Crystal; Symmetry; System; Method; Remark; Result
MgCu2SiSSe3; Cm, monoclinic; (001) plane strained biaxially by +1.6%; WC; -; hole eff. mass (directional harmonic avg.) 0.441 m₀
Li2YbGdF8; I-4; -; r2SCAN; doubtful; hole eff. mass (directional harmonic avg.) 6.916 m₀
Ga2B2P3Sb; R3m; +4.5% biaxial strain in the (0001) plane; MACE-MPA-0 (machine-learned potential); -; volume 19 Å^3/atom
CsCuGeF6; P312, trigonal; -; PBEsol; without LO-TO splitting; ω_max(Γ) 555 cm^-1
LaAgSeSO8; P3m1; -2.4% biaxial strain in the (0001) plane; PBEsol; -; volume 15 Å^3/atom
AuSbAs; P2_13, cubic; -; PET-OMAD-S (machine-learned potential); -; "polycrystalline longitudinal sound velocity 3.601 km s⁻¹; speed of sound (shear waves, polycrystal) 1.707 km s⁻¹; elastic-constant Debye temperature T_D 203.3 K"
K2LaSbTe3S; Pm; -; HSE06; doubtful; conduction-band effective mass 0.30 m₀
Hf2Ir2Co2InGa; I-4; -; HLE17; -; magnetic moment per atom 0.3 μ_B/atom
In3AlSbP2As; Ima2, orthorhombic; (001) plane strained biaxially by -2%; r2SCAN; -; "energy difference ΔE with respect to the unstrained lattice 6.278 meV per atom; average in-plane normal stress (+ tensile, − compressive) -1.882 GPa"
AgCoCl3; Cmc2_1, orthorhombic; -; TASK; -; highest spin moment of any atom 2.617 Bohr magnetons
MgHgS2; C2/c; -; SCAN+rVV10; doubtful; conduction-band effective mass 0.31 m₀
Ta4Co3Ni; Amm2, orthorhombic; -; HSE06; -; volume 14 Å^3/atom
Cd6Ag2Ga; P-3m1, trigonal; -; PET-MAD-S 1.6 (machine-learned potential); -; volume 20 Å^3/atom
Ge5Si7C4; Pm; +2% uniaxial strain along [001]; LDA; -; mean density of states in a window of roughly ±0.4 eV centred on E_F 0.096 states/eV per atom
Bi3S4; R-3m, rhombohedral; (0001) biaxial strain, ε_∥ = +1.6%, ε_⊥ = 0; HSE06+D3(BJ); -; calculated band gap 0.0 eV
Ti4WCu3; P4/mmm, tetragonal; (100) plane strained biaxially by -4.5%; PBEsol; -; "mean density of states in a window of roughly ±0.2 eV centred on E_F 1.240 states/eV per atom; spin polarisation near the Fermi level 1.64 %; highest spin moment of any atom 0.327 Bohr magnetons; energy difference ΔE with respect to the unstrained lattice 24.80 meV per atom; average in-plane normal stress (+ tensile, − compressive) -4.340 GPa"
Hf5CrN6; C2/m, monoclinic; -; r2SCAN+rVV10; not the ground state; E_form -1.8 eV per atom
HfZrAg; I4mm; -; PBEsol; -; bulk modulus B_0 119 GPa
AgTlSiSe4; I-4, tetragonal; -; PBEsol; without LO-TO splitting; ω_max(Γ) 401 cm^-1
WTa5Al2; P-4m2, tetragonal; -; HSEsol; -; volume 17 Å^3/atom
Ta8SeS3; I4mm, tetragonal; under an applied pressure of 12 GPa; r2SCAN+rVV10; -; mean density of states in a window of roughly ±0.4 eV centred on E_F 0.437 states/eV per atom
lithium metathiogermanate; Imm2, orthorhombic; -; r2SCAN; -; calculated minimum vertical band gap 1.675 eV
VTa8; I4/mmm, tetragonal; -; PBEsol; -; bulk modulus B_0 205 GPa
Rh3Ni2; R-3m; -; optPBE-vdW; -; "mean density of states in a window of roughly ±0.2 eV centred on E_F 1.756 states/eV per atom; spin polarisation near the Fermi level -22.44 %; highest spin moment of any atom 0.543 Bohr magnetons"